Relaxed structures from a DFT study of C on Ge's site in Ge4SeS3 (P-1)

They can include metastable forms and reference structures, such as a clean host or a free molecule. Learned potentials proposed many of the starting structures, and made any amorphous part.

A periodic cell (CGe31S24Se8), relaxed in r2SCAN+rVV10 with forces of up to 0.30 eV/Å left:
64
Lattice="2.3529 -11.3034 -0.0003 -11.5463 -0.0593 -0.0006 -3.515 2.8268 -10.6645" pbc="T T T"
Ge -6.812 -7.426 -9.392
Ge -4.596 -4.542 -9.443
Ge -8.022 -1.772 -9.418
Ge -2.318 -1.719 -9.407
Ge -12.549 -7.475 -9.349
Ge -10.296 -4.71 -9.29
Ge -11.454 0.955 -9.311
Ge -5.683 1.009 -9.345
S -3.366 -7.873 -9.095
S -12.795 -4.98 -9.094
S -6.972 -4.992 -9.075
S -10.381 -2.293 -9.08
S -8.094 0.656 -9.056
S -9.165 -7.928 -9.028
S -4.678 -2.144 -9.03
S -13.876 0.642 -9.035
C -2.071 -4.329 -7.681
S -3.627 -4.943 -7.208
S -9.754 -5.071 -6.954
Se -1.758 -2.541 -7.026
S -10.952 0.507 -6.977
S -5.191 0.674 -6.966
Se -6.229 -7.741 -6.918
Se -0.536 -7.741 -6.864
Se -7.574 -2.122 -6.906
Ge -9.552 -7.476 -6.668
Ge -3.638 -7.414 -6.741
Ge -7.376 -4.649 -6.703
Ge -10.727 -1.954 -6.717
Ge -5.051 -1.736 -6.656
Ge -8.557 0.991 -6.684
Ge -2.806 1 -6.677
Ge -9.934 -9.551 -3.967
Ge -4.151 -9.491 -3.952
Ge -7.693 -6.752 -3.953
Ge -1.89 -6.717 -3.934
Ge -11.115 -3.925 -3.947
Ge -5.33 -3.836 -3.935
Ge -8.89 -1.121 -3.933
Ge -3.121 -1.099 -3.924
Se -12.152 -0.784 -3.759
S -7.554 -9.166 -3.674
Se -5.176 -6.354 -3.74
Se -6.374 -0.715 -3.716
S -1.777 -9.126 -3.64
Se -10.936 -6.428 -3.65
S -8.739 -3.52 -3.645
S -2.96 -3.49 -3.65
S -4.632 -9.153 -1.589
S 1.175 -9.186 -1.585
S -8.046 -6.342 -1.58
S -2.34 -6.29 -1.572
S -5.818 -3.5 -1.566
S -0.043 -3.491 -1.58
S -9.28 -0.688 -1.575
S -3.5 -0.652 -1.56
Ge -7.028 -9.56 -1.321
Ge -1.219 -9.526 -1.282
Ge -8.211 -3.93 -1.289
Ge -2.443 -3.871 -1.294
Ge -11.65 -1.13 -1.256
Ge -4.707 -6.735 -1.237
Ge -5.873 -1.083 -1.217
Ge -10.403 -6.832 -1.125

A periodic cell (CGe31S24Se8, charge +2), relaxed in r2SCAN+rVV10 with forces of up to 0.14 eV/Å left:
64
Lattice="2.3529 -11.3034 -0.0003 -11.5463 -0.0593 -0.0006 -3.515 2.8268 -10.6645" pbc="T T T"
Ge -4.834 -4.376 -9.879
Ge -2.447 -1.6 -9.71
Ge -1.048 -7.522 -9.378
Ge -6.829 -7.412 -9.402
Ge -7.98 -1.746 -9.415
Ge -11.459 0.971 -9.305
Ge -5.696 0.964 -9.338
Ge -10.138 -4.651 -9.249
S -3.385 -7.9 -9.109
S -7.063 -4.977 -9.085
S -10.339 -2.266 -9.094
S -4.737 -2.085 -9.091
S -8.091 0.661 -9.058
S -9.174 -7.914 -9.018
S -13.892 0.667 -9.021
S -12.703 -5.03 -8.879
C -2.106 -4.274 -7.636
S -3.561 -4.925 -7.063
Se -1.769 -2.508 -7.024
S -10.938 0.509 -6.975
S -5.215 0.677 -6.952
Se -0.553 -7.76 -6.863
Se -6.227 -7.724 -6.927
S -9.738 -5.057 -6.911
Se -7.578 -2.102 -6.897
Ge -3.654 -7.466 -6.788
Ge -10.688 -1.919 -6.752
Ge -9.549 -7.497 -6.662
Ge -7.372 -4.628 -6.656
Ge -8.543 0.999 -6.679
Ge -5.069 -1.723 -6.613
Ge -2.826 1.001 -6.632
Ge -9.892 -9.576 -3.96
Ge -4.136 -9.506 -3.963
Ge -7.678 -6.786 -3.939
Ge -1.9 -6.764 -3.912
Ge -11.084 -3.897 -3.906
Ge -5.305 -3.844 -3.887
Ge -8.864 -1.14 -3.932
Ge -3.096 -1.123 -3.889
S -7.522 -9.194 -3.678
S -1.742 -9.151 -3.651
Se -10.947 -6.438 -3.714
Se -5.169 -6.365 -3.719
Se -12.13 -0.806 -3.712
Se -6.356 -0.728 -3.727
S -8.713 -3.556 -3.623
S -2.93 -3.517 -3.573
S -4.626 -9.171 -1.598
S 1.176 -9.164 -1.573
S -8.077 -6.386 -1.555
S -9.239 -0.706 -1.574
S -2.336 -6.318 -1.468
S -5.811 -3.514 -1.536
S -0.01 -3.478 -1.482
S -3.49 -0.667 -1.537
Ge -7.014 -9.581 -1.322
Ge -1.222 -9.563 -1.317
Ge -10.437 -6.822 -1.281
Ge -8.19 -3.953 -1.281
Ge -4.758 -6.778 -1.237
Ge -2.441 -3.841 -1.223
Ge -11.596 -1.09 -1.231
Ge -5.883 -1.082 -1.212

A periodic cell (CGe31S24Se8, charge -2), relaxed in r2SCAN+rVV10 with forces of up to 0.14 eV/Å left:
64
Lattice="2.3529 -11.3034 -0.0003 -11.5463 -0.0593 -0.0006 -3.515 2.8268 -10.6645" pbc="T T T"
Ge -10.304 -4.581 -9.643
Ge -6.854 -7.473 -9.447
Ge -8.038 -1.806 -9.442
Ge -2.324 -1.706 -9.374
Ge -1.127 -7.263 -9.263
Ge -4.442 -4.636 -9.262
Ge -5.762 1.071 -9.31
S -9.239 -7.905 -9.155
S -6.864 -5.039 -9.183
Ge -11.466 0.93 -9.219
S -10.329 -2.272 -9.137
S -4.703 -2.165 -9.121
S -13.926 0.654 -9.062
S -3.473 -7.801 -9.046
S -8.154 0.616 -9.049
S -12.574 -4.76 -8.754
S -9.578 -5.143 -7.277
C -12.423 -3.905 -7.27
Se -6.402 -7.824 -6.958
S -4.134 -4.962 -6.967
Se -1.994 -2.306 -6.962
Se -7.526 -2.207 -6.962
S -5.237 0.673 -6.991
Se -0.577 -7.757 -6.867
S -11.09 0.664 -6.931
Ge -9.557 -7.579 -6.787
Ge -7.214 -4.737 -6.809
Ge -3.918 -7.253 -6.688
Ge -5.033 -1.77 -6.749
Ge -8.786 0.937 -6.686
Ge -2.838 0.99 -6.727
Ge -10.826 -3.09 -6.58
Ge -9.929 -9.55 -3.983
Ge -4.16 -9.51 -3.991
Ge -7.72 -6.752 -3.953
Ge -1.953 -6.697 -3.985
Ge -5.311 -3.865 -3.988
Ge -8.897 -1.14 -3.995
Ge -3.09 -1.116 -3.962
Ge -11.147 -3.815 -3.861
Se -10.982 -6.351 -3.769
Se -12.126 -0.775 -3.758
S -7.566 -9.156 -3.666
S -1.792 -9.113 -3.656
Se -5.21 -6.389 -3.719
S -2.942 -3.506 -3.651
Se -6.376 -0.731 -3.733
S -8.766 -3.533 -3.634
S -4.636 -9.187 -1.605
S 1.134 -9.108 -1.601
S -8.119 -6.334 -1.566
S -2.294 -6.3 -1.597
S -5.803 -3.528 -1.605
S -9.282 -0.703 -1.611
S -3.506 -0.643 -1.591
S -0.057 -3.456 -1.464
Ge -7.032 -9.591 -1.29
Ge -1.246 -9.518 -1.289
Ge 1.026 -6.666 -1.259
Ge -2.456 -3.883 -1.25
Ge -4.664 -6.779 -1.208
Ge -8.196 -3.911 -1.239
Ge -11.661 -1.074 -1.222
Ge -5.873 -1.115 -1.23

A periodic cell (CGe31S24Se8, charge -1, atomic moments summing to 0.5 μB), relaxed in r2SCAN+rVV10 with forces of up to 0.18 eV/Å left:
64
Lattice="2.3529 -11.3034 -0.0003 -11.5463 -0.0593 -0.0006 -3.515 2.8268 -10.6645" pbc="T T T"
Ge -10.22 -4.65 -9.553
Ge -6.861 -7.47 -9.449
Ge -7.993 -1.802 -9.394
Ge -2.391 -1.688 -9.442
Ge -1.14 -7.328 -9.259
Ge -4.461 -4.628 -9.278
Ge -5.788 1.064 -9.307
S -9.249 -7.906 -9.152
S -6.877 -5.034 -9.17
Ge -11.49 0.933 -9.227
S -10.29 -2.311 -9.064
S -4.73 -2.151 -9.135
S -13.955 0.659 -9.065
S -3.477 -7.792 -9.036
S -8.171 0.613 -9.033
S -12.567 -4.749 -8.816
C -12.372 -3.808 -7.381
S -9.565 -5.159 -7.199
Se -6.401 -7.82 -6.959
S -4.132 -4.93 -6.978
Se -1.925 -2.253 -7.008
S -5.27 0.692 -6.982
Se -0.571 -7.757 -6.856
Se -7.483 -2.217 -6.92
S -11.122 0.704 -6.924
Ge -9.529 -7.665 -6.77
Ge -7.156 -4.758 -6.78
Ge -5.017 -1.742 -6.761
Ge -3.92 -7.229 -6.674
Ge -8.802 0.944 -6.67
Ge -2.883 1.003 -6.716
Ge -10.707 -3.029 -6.629
Ge -9.939 -9.553 -3.965
Ge -4.173 -9.512 -3.991
Ge -7.711 -6.76 -3.955
Ge -1.954 -6.703 -3.973
Ge -5.316 -3.859 -3.991
Ge -8.904 -1.138 -3.997
Ge -11.13 -3.882 -3.891
Ge -3.121 -1.092 -3.938
Se -10.969 -6.396 -3.758
S -7.571 -9.167 -3.674
S -1.805 -9.111 -3.653
Se -5.195 -6.385 -3.727
S -2.954 -3.487 -3.659
Se -12.147 -0.773 -3.732
Se -6.387 -0.733 -3.726
S -8.771 -3.538 -3.634
S -4.645 -9.187 -1.606
S 1.132 -9.115 -1.58
S -8.1 -6.355 -1.57
S -2.321 -6.296 -1.59
S -5.826 -3.53 -1.611
S -9.282 -0.703 -1.613
S -3.522 -0.639 -1.574
S -0.065 -3.451 -1.538
Ge -7.036 -9.586 -1.309
Ge -1.26 -9.514 -1.284
Ge -10.497 -6.75 -1.258
Ge -8.203 -3.931 -1.259
Ge -2.476 -3.874 -1.278
Ge -4.678 -6.775 -1.227
Ge -11.652 -1.077 -1.235
Ge -5.894 -1.114 -1.227

A periodic cell (CGe31S24Se8, charge +1, atomic moments summing to 0.5 μB), relaxed in r2SCAN+rVV10 with forces of up to 0.13 eV/Å left:
64
Lattice="2.3529 -11.3034 -0.0003 -11.5463 -0.0593 -0.0006 -3.515 2.8268 -10.6645" pbc="T T T"
Ge -4.665 -4.501 -9.587
Ge -2.342 -1.681 -9.509
Ge -1.06 -7.451 -9.362
Ge -6.82 -7.437 -9.392
Ge -8.007 -1.764 -9.424
Ge -5.689 0.991 -9.35
Ge -10.265 -4.663 -9.271
Ge -11.441 0.959 -9.311
S -3.398 -7.879 -9.095
S -6.966 -4.997 -9.055
S -10.377 -2.268 -9.079
S -4.691 -2.125 -9.083
S -8.087 0.652 -9.053
S -9.176 -7.924 -9.026
S -12.767 -4.999 -8.994
S -13.863 0.626 -9.014
C -2.074 -4.331 -7.601
S -3.652 -4.927 -7.179
Se -1.779 -2.507 -7.01
S -10.941 0.515 -6.973
S -5.195 0.667 -6.968
Se -0.548 -7.754 -6.873
Se -6.233 -7.749 -6.915
S -9.748 -5.059 -6.943
Se -7.569 -2.121 -6.908
Ge -9.557 -7.48 -6.671
Ge -3.655 -7.43 -6.748
Ge -7.376 -4.642 -6.663
Ge -10.715 -1.927 -6.721
Ge -5.052 -1.738 -6.659
Ge -8.544 0.984 -6.671
Ge -2.816 1.003 -6.647
Ge -9.91 -9.554 -3.96
Ge -4.145 -9.499 -3.953
Ge -7.682 -6.771 -3.937
Ge -1.91 -6.731 -3.916
Ge -11.104 -3.895 -3.936
Ge -5.311 -3.844 -3.923
Ge -8.866 -1.126 -3.931
Ge -3.102 -1.111 -3.91
S -7.537 -9.179 -3.662
S -1.767 -9.136 -3.651
Se -10.95 -6.419 -3.716
Se -5.168 -6.362 -3.719
Se -12.138 -0.783 -3.728
Se -6.355 -0.718 -3.713
S -8.725 -3.531 -3.641
S -2.939 -3.503 -3.624
S -4.62 -9.169 -1.585
S 1.17 -9.15 -1.579
S -8.08 -6.36 -1.564
S -5.812 -3.514 -1.561
S -9.254 -0.699 -1.572
S -3.49 -0.648 -1.556
S -2.325 -6.303 -1.528
S -0.023 -3.488 -1.55
Ge -7.012 -9.573 -1.308
Ge -1.224 -9.531 -1.303
Ge -8.203 -3.932 -1.29
Ge -2.431 -3.865 -1.269
Ge -10.448 -6.794 -1.247
Ge -4.704 -6.76 -1.229
Ge -11.617 -1.125 -1.24
Ge -5.866 -1.089 -1.215

A periodic cell (CGe31S24Se8), relaxed in r2SCAN+rVV10 with forces of up to 0.11 eV/Å left:
64
Lattice="2.3529 -11.3034 -0.0003 -11.5463 -0.0593 -0.0006 -3.515 2.8268 -10.6645" pbc="T T T"
Ge -6.872 -7.407 -9.508
Ge -11.419 0.994 -9.46
Ge -10.188 -4.766 -9.355
Ge -4.587 -4.582 -9.403
Ge -8.016 -1.782 -9.433
Ge -2.243 -1.774 -9.437
Ge -5.478 1.073 -9.279
S -9.229 -7.887 -9.167
S -12.652 -5.392 -9.153
S -13.821 0.629 -9.218
S -6.993 -4.986 -9.119
S -10.418 -2.318 -9.114
S -4.665 -2.138 -9.139
S -7.93 0.68 -9.094
S -3.096 -7.592 -8.828
C -1.688 -6.72 -8.12
S -10.858 0.575 -7.108
Se -0.53 -7.855 -6.974
Se -6.432 -7.826 -7.007
S -9.772 -5.097 -7.011
S -4.187 -4.915 -7.012
Se -1.85 -1.985 -6.961
S -5.022 0.595 -6.982
Se -7.543 -2.159 -6.942
Ge -9.609 -7.492 -6.795
Ge -1.794 -5.014 -6.809
Ge -10.878 -1.827 -6.771
Ge -2.6 0.804 -6.842
Ge -8.508 0.96 -6.761
Ge -7.395 -4.685 -6.72
Ge -4.99 -1.824 -6.748
Ge -4.028 -7.297 -6.577
Ge -9.906 -9.533 -4.004
Ge -4.149 -9.5 -3.969
Ge -7.698 -6.785 -3.966
Ge -1.891 -6.736 -3.974
Ge -11.09 -3.885 -3.99
Ge -5.321 -3.835 -3.964
Ge -8.852 -1.134 -3.993
Ge -3.07 -1.08 -3.971
Se -12.109 -0.755 -3.773
S -7.522 -9.186 -3.687
S -1.776 -9.13 -3.677
Se -10.942 -6.416 -3.727
Se -5.185 -6.366 -3.745
S -8.708 -3.54 -3.669
S -2.943 -3.478 -3.671
Se -6.341 -0.719 -3.748
S -4.625 -9.165 -1.599
S 1.179 -9.181 -1.625
S -8.071 -6.377 -1.591
S -2.313 -6.293 -1.596
S -5.792 -3.515 -1.594
S -0.029 -3.485 -1.615
S -9.234 -0.709 -1.637
S -3.459 -0.635 -1.606
Ge -7.033 -9.596 -1.324
Ge -1.2 -9.523 -1.34
Ge -10.443 -6.829 -1.253
Ge -8.185 -3.945 -1.306
Ge -2.415 -3.864 -1.315
Ge -11.619 -1.116 -1.279
Ge -5.831 -1.089 -1.26
Ge -4.677 -6.746 -1.248

A periodic cell (CGe31S24Se8, charge +2), relaxed in r2SCAN+rVV10 with forces of up to 0.10 eV/Å left:
64
Lattice="2.3529 -11.3034 -0.0003 -11.5463 -0.0593 -0.0006 -3.515 2.8268 -10.6645" pbc="T T T"
Ge -6.893 -7.39 -9.597
Ge -4.598 -4.544 -9.455
Ge -2.322 -1.732 -9.518
Ge -8.028 -1.851 -9.439
Ge -11.441 0.979 -9.447
Ge -10.215 -4.801 -9.28
Ge -5.55 0.909 -9.303
S -13.857 0.628 -9.154
S -9.236 -7.892 -9.146
S -6.974 -4.978 -9.126
S -10.423 -2.364 -9.101
S -4.716 -2.104 -9.135
S -7.955 0.624 -9.112
S -3.024 -7.655 -8.98
S -12.743 -5.425 -9.012
C -1.546 -6.956 -8.513
Se -6.376 -7.828 -7.07
S -10.872 0.565 -7.101
Se -0.597 -7.728 -7.038
S -9.717 -5.081 -6.966
S -4.121 -4.902 -6.968
Se -1.808 -2.018 -6.982
S -5.132 0.621 -6.975
Se -7.553 -2.165 -6.935
Ge -9.53 -7.465 -6.782
Ge -10.79 -1.829 -6.754
Ge -8.509 0.95 -6.759
Ge -2.761 0.952 -6.789
Ge -7.338 -4.679 -6.707
Ge -5.038 -1.802 -6.716
Ge -4.045 -7.232 -6.367
Ge -1.915 -4.406 -6.206
Ge -9.878 -9.558 -4.028
Ge -4.135 -9.52 -3.968
Ge -7.722 -6.82 -3.978
Ge -11.059 -3.896 -3.98
Ge -5.374 -3.833 -4.006
Ge -8.844 -1.135 -3.99
Ge -3.052 -1.036 -4.003
Ge -1.905 -6.739 -3.907
Se -10.957 -6.425 -3.78
Se -5.197 -6.372 -3.803
S -2.943 -3.479 -3.766
Se -12.094 -0.775 -3.789
Se -6.326 -0.725 -3.759
S -7.503 -9.206 -3.706
S -1.759 -9.126 -3.697
S -8.694 -3.556 -3.686
S -4.607 -9.18 -1.605
S 1.2 -9.189 -1.646
S -8.071 -6.392 -1.613
S -2.311 -6.307 -1.565
S -5.768 -3.544 -1.629
S -0.005 -3.509 -1.614
S -9.217 -0.722 -1.635
S -3.436 -0.663 -1.63
Ge -1.167 -9.555 -1.364
Ge -2.375 -3.878 -1.362
Ge -7.027 -9.608 -1.336
Ge -10.44 -6.849 -1.306
Ge -4.686 -6.769 -1.273
Ge -8.172 -3.959 -1.333
Ge -11.602 -1.119 -1.292
Ge -5.81 -1.119 -1.276

A periodic cell (CGe31S24Se8, charge -2), relaxed in r2SCAN+rVV10 with forces of up to 0.13 eV/Å left:
64
Lattice="2.3529 -11.3034 -0.0003 -11.5463 -0.0593 -0.0006 -3.515 2.8268 -10.6645" pbc="T T T"
Ge -3.371 2.066 -10.454
Ge -6.843 -7.381 -9.536
Ge -10.528 -4.483 -9.481
Ge -8.209 -1.697 -9.514
Ge -4.543 -4.659 -9.39
Ge -13.644 -2.121 -9.426
Ge -11.247 0.905 -9.326
Ge -5.615 1.185 -9.302
S -9.171 -7.901 -9.196
S -6.967 -4.981 -9.147
S -12.862 -4.807 -9.136
S -4.557 -2.261 -9.137
S -8.274 0.676 -9.115
S -3.255 -7.753 -8.974
S -10.491 -2.133 -9.007
S -13.665 0.536 -9.004
C -1.557 -8.202 -8.891
Se -0.724 -7.898 -7.179
S -9.865 -5.022 -7.141
Se -6.342 -7.782 -7.021
S -4.055 -4.953 -6.995
Se -7.554 -2.13 -7.038
S -5.062 0.613 -7.02
Ge -9.69 -7.402 -6.908
Se -1.863 -2.054 -6.872
S -10.962 0.735 -6.923
Ge -7.501 -4.643 -6.796
Ge -1.624 -4.613 -6.799
Ge -5.037 -1.82 -6.773
Ge -8.55 0.972 -6.766
Ge -2.685 0.936 -6.641
Ge -3.916 -7.297 -6.543
Ge -10.98 -1.622 -6.259
Ge -9.843 -9.603 -4.049
Ge -4.112 -9.494 -4.007
Ge -7.713 -6.81 -4.001
Ge -1.947 -6.702 -3.957
Ge -5.303 -3.795 -3.992
Ge -2.965 -1.065 -3.991
Se -10.982 -6.426 -3.885
Ge -11.165 -3.849 -3.887
Ge -8.826 -1.054 -3.89
Se -6.24 -0.708 -3.881
Se -5.21 -6.336 -3.782
Se -12.003 -0.781 -3.788
S -7.479 -9.185 -3.69
S -1.758 -9.106 -3.737
S -8.745 -3.486 -3.721
S -2.932 -3.48 -3.671
S 1.198 -9.162 -1.676
S -8.144 -6.296 -1.671
S -4.558 -9.12 -1.632
S -2.336 -6.321 -1.601
S 0.021 -3.611 -1.597
S -5.836 -3.456 -1.645
S -8.925 -0.693 -1.593
S -3.392 -0.631 -1.65
Ge -1.153 -9.544 -1.393
Ge -10.51 -6.792 -1.392
Ge -8.259 -3.846 -1.385
Ge -5.856 -1.015 -1.377
Ge -6.933 -9.68 -1.301
Ge -4.684 -6.735 -1.261
Ge -2.276 -3.863 -1.311

A periodic cell (CGe31S24Se8, charge -1, atomic moments summing to 0.6 μB), relaxed in r2SCAN+rVV10 with forces of up to 0.15 eV/Å left:
64
Lattice="2.3529 -11.3034 -0.0003 -11.5463 -0.0593 -0.0006 -3.515 2.8268 -10.6645" pbc="T T T"
Ge -3.456 2.013 -10.564
Ge -6.856 -7.36 -9.555
Ge -10.486 -4.47 -9.454
Ge -13.592 -2.257 -9.458
Ge -8.109 -1.807 -9.501
Ge -4.532 -4.72 -9.36
Ge -11.348 1.007 -9.403
Ge -5.732 1.036 -9.313
S -9.196 -7.842 -9.196
S -6.96 -4.985 -9.128
S -12.859 -4.763 -9.103
S -4.511 -2.335 -9.139
S -13.722 0.58 -9.09
S -8.07 0.644 -9.116
S -10.406 -2.122 -9.019
C -1.568 -8.126 -8.933
S -3.291 -7.86 -8.909
Se -0.728 -7.787 -7.238
S -9.843 -5.009 -7.113
Se -6.346 -7.781 -7.028
S -4.036 -4.962 -6.96
Se -7.511 -2.15 -7.011
S -5.093 0.559 -7.045
S -10.911 0.746 -7.002
Ge -9.675 -7.385 -6.893
Se -1.834 -1.988 -6.905
Ge -7.479 -4.659 -6.76
Ge -4.984 -1.881 -6.771
Ge -1.62 -4.561 -6.74
Ge -8.534 1.01 -6.723
Ge -2.745 0.99 -6.733
Ge -3.931 -7.297 -6.445
Ge -10.957 -1.591 -6.276
Ge -9.855 -9.588 -4.049
Ge -4.128 -9.496 -3.993
Ge -7.717 -6.812 -4.008
Ge -1.947 -6.701 -3.959
Ge -5.305 -3.791 -3.99
Ge -2.987 -1.067 -4.004
Se -10.988 -6.41 -3.876
Ge -11.17 -3.832 -3.875
S -1.766 -9.11 -3.759
Se -5.213 -6.335 -3.784
Ge -8.874 -1.056 -3.833
Se -12.027 -0.766 -3.81
Se -6.288 -0.704 -3.845
S -7.482 -9.187 -3.692
S -8.755 -3.476 -3.692
S -2.93 -3.475 -3.67
S 1.194 -9.166 -1.672
S -8.134 -6.301 -1.676
S -3.41 -0.629 -1.657
S -4.57 -9.118 -1.623
S -2.334 -6.327 -1.607
S 0.011 -3.594 -1.581
S -5.815 -3.475 -1.64
S -9.007 -0.646 -1.523
Ge -1.168 -9.536 -1.412
Ge -10.497 -6.798 -1.395
Ge -8.237 -3.863 -1.366
Ge -5.842 -1.041 -1.363
Ge -6.957 -9.618 -1.301
Ge -4.678 -6.734 -1.271
Ge -2.275 -3.872 -1.316

A periodic cell (CGe31S24Se8, charge +1, atomic moments summing to 0.6 μB), relaxed in r2SCAN+rVV10:
64
Lattice="2.3529 -11.3034 -0.0003 -11.5463 -0.0593 -0.0006 -3.515 2.8268 -10.6645" pbc="T T T"
Ge -6.875 -7.393 -9.535
Ge -8.007 -1.805 -9.453
Ge -2.294 -1.742 -9.513
Ge -4.579 -4.57 -9.417
Ge -11.438 0.984 -9.437
Ge -10.223 -4.79 -9.342
Ge -5.521 0.999 -9.326
S -13.85 0.629 -9.151
S -9.232 -7.895 -9.139
S -6.97 -4.981 -9.105
S -10.405 -2.345 -9.116
S -4.674 -2.136 -9.121
S -7.958 0.662 -9.113
S -3.061 -7.676 -8.953
S -12.752 -5.414 -8.969
C -1.487 -7.03 -8.565
S -10.868 0.566 -7.093
Se -6.365 -7.819 -7.032
Se -0.615 -7.736 -6.986
S -9.74 -5.08 -7.002
S -4.077 -4.93 -6.997
Se -1.776 -2.081 -7.008
S -5.109 0.631 -6.991
Se -7.538 -2.152 -6.946
Ge -9.582 -7.468 -6.782
Ge -10.772 -1.832 -6.767
Ge -8.501 0.956 -6.763
Ge -2.741 0.982 -6.79
Ge -7.363 -4.676 -6.704
Ge -5.015 -1.792 -6.719
Ge -3.944 -7.306 -6.58
Ge -1.74 -4.553 -6.587
Ge -9.901 -9.552 -4.005
Ge -4.16 -9.511 -3.967
Ge -7.711 -6.807 -3.964
Ge -11.08 -3.89 -3.979
Ge -5.339 -3.84 -3.964
Ge -8.846 -1.145 -3.989
Ge -3.075 -1.07 -3.968
Ge -1.942 -6.715 -3.932
Se -10.975 -6.415 -3.755
Se -5.201 -6.374 -3.757
Se -12.112 -0.767 -3.775
Se -6.336 -0.728 -3.753
S -7.525 -9.202 -3.686
S -1.79 -9.117 -3.684
S -8.702 -3.555 -3.675
S -2.956 -3.473 -3.672
S -4.635 -9.175 -1.595
S 1.17 -9.179 -1.627
S -8.085 -6.386 -1.597
S -2.332 -6.296 -1.57
S -5.789 -3.525 -1.596
S -0.023 -3.499 -1.607
S -9.231 -0.726 -1.633
S -3.463 -0.637 -1.607
Ge -7.038 -9.616 -1.323
Ge -1.209 -9.529 -1.349
Ge -10.454 -6.837 -1.286
Ge -4.708 -6.758 -1.259
Ge -8.183 -3.953 -1.318
Ge -2.411 -3.867 -1.317
Ge -11.612 -1.125 -1.283
Ge -5.836 -1.098 -1.262

A periodic cell (CGe31S24Se8), relaxed in r2SCAN+rVV10 with forces of up to 0.28 eV/Å left:
64
Lattice="2.3529 -11.3034 -0.0003 -11.5463 -0.0593 -0.0006 -3.515 2.8268 -10.6645" pbc="T T T"
Ge -6.828 -7.392 -9.403
Ge -1.091 -7.412 -9.388
Ge -2.258 -1.761 -9.427
Ge -8.04 -1.743 -9.43
Ge -11.447 1.003 -9.36
Ge -5.699 1.074 -9.36
Ge -10.305 -4.661 -9.342
Ge -4.541 -4.623 -9.341
S -9.204 -7.877 -9.084
S -3.459 -7.818 -9.077
S -10.405 -2.227 -9.087
S -4.626 -2.19 -9.078
S -13.842 0.601 -9.082
S -8.092 0.685 -9.071
S -12.698 -5.065 -9.049
S -6.941 -4.979 -9.026
S -9.776 -5.037 -6.984
S -4.004 -4.999 -6.987
S -10.925 0.607 -7.002
S -5.165 0.656 -7.018
Se -6.354 -7.783 -6.91
Se -0.553 -7.793 -6.914
Se -7.544 -2.128 -6.93
Se -1.747 -2.14 -6.936
Ge -9.593 -7.45 -6.709
Ge -3.838 -7.406 -6.702
Ge -7.408 -4.652 -6.66
Ge -1.63 -4.659 -6.676
Ge -10.782 -1.805 -6.721
Ge -5.027 -1.748 -6.713
Ge -8.551 0.998 -6.689
Ge -2.787 0.99 -6.691
Ge -9.84 -9.627 -4.055
Ge -11.1 -3.885 -3.96
Ge -8.873 -1.121 -3.951
Ge -4.073 -9.448 -3.894
Ge -7.757 -6.775 -3.89
Ge -5.338 -3.802 -3.902
Ge -3.022 -1.105 -3.946
Ge -1.996 -6.782 -3.847
S -1.632 -9.254 -3.653
Se -11.03 -6.415 -3.739
Se -5.263 -6.323 -3.664
Se -12.059 -0.827 -3.704
Se -6.37 -0.67 -3.736
S -7.504 -9.183 -3.617
S -8.711 -3.534 -3.649
S -2.931 -3.538 -3.632
C -0.757 -9.968 -2.318
S 0.774 -9.294 -1.808
S -3.472 -0.275 -1.7
S -0.003 -3.545 -1.572
S -9.188 -0.717 -1.564
S -4.605 -9.139 -1.549
S -8.212 -6.388 -1.544
S -2.346 -6.32 -1.515
S -5.801 -3.399 -1.55
Ge -6.991 -9.603 -1.267
Ge 0.894 -6.743 -1.263
Ge -8.211 -3.922 -1.284
Ge -2.408 -3.869 -1.289
Ge -4.722 -6.725 -1.182
Ge -11.579 -1.17 -1.206
Ge -5.94 -0.924 -1.241

A periodic cell (CGe31S24Se8, charge +2), relaxed in r2SCAN+rVV10 with forces of up to 0.24 eV/Å left:
64
Lattice="2.3529 -11.3034 -0.0003 -11.5463 -0.0593 -0.0006 -3.515 2.8268 -10.6645" pbc="T T T"
Ge -2.343 -1.745 -9.473
Ge -6.831 -7.405 -9.371
Ge -8.051 -1.734 -9.416
Ge -1.113 -7.423 -9.322
Ge -10.313 -4.647 -9.313
Ge -4.548 -4.631 -9.334
Ge -11.434 1.007 -9.325
Ge -5.713 1.103 -9.299
S -9.229 -7.873 -9.065
S -10.421 -2.212 -9.05
S -4.676 -2.165 -9.097
S -13.863 0.598 -9.106
S -8.102 0.693 -9.053
S -3.476 -7.798 -9.006
S -12.709 -5.076 -9.016
S -6.948 -4.987 -9.021
S -9.793 -5.057 -6.969
S -4.043 -4.974 -6.969
S -5.18 0.664 -6.971
Se -6.395 -7.77 -6.866
Se -0.577 -7.819 -6.852
Se -1.732 -2.172 -6.896
Se -7.549 -2.123 -6.921
S -10.936 0.6 -6.95
Ge -9.6 -7.459 -6.702
Ge -7.413 -4.658 -6.661
Ge -1.667 -4.709 -6.668
Ge -10.729 -1.809 -6.683
Ge -5.053 -1.752 -6.747
Ge -8.553 1.016 -6.681
Ge -2.81 0.977 -6.745
Ge -3.893 -7.379 -6.645
Ge -2.797 -1.383 -4.544
Ge -9.787 -9.678 -4.185
Ge -11.044 -3.83 -3.963
Ge -8.876 -1.104 -3.989
Ge -4.151 -9.503 -3.901
Ge -7.752 -6.761 -3.9
Ge -1.961 -6.615 -3.852
Ge -5.291 -3.849 -3.944
Se -11.003 -6.372 -3.776
Se -6.354 -0.696 -3.781
S -2.84 -3.668 -3.709
S -8.669 -3.507 -3.682
Se -12.051 -0.836 -3.684
S -7.558 -9.166 -3.559
Se -5.255 -6.355 -3.638
S -1.686 -9.19 -3.488
C -0.797 -9.93 -2.201
S 0.754 -9.286 -1.767
S -4.597 -9.174 -1.554
S -8.216 -6.326 -1.553
S -5.758 -3.395 -1.592
S -9.185 -0.723 -1.573
S -2.315 -6.292 -1.494
S 0.072 -3.558 -1.541
S -3.514 -0.137 -1.519
Ge 0.934 -6.601 -1.315
Ge -8.175 -3.865 -1.319
Ge -2.368 -3.859 -1.293
Ge -5.979 -0.938 -1.32
Ge -6.969 -9.629 -1.185
Ge -4.706 -6.738 -1.154
Ge -11.536 -1.188 -1.09
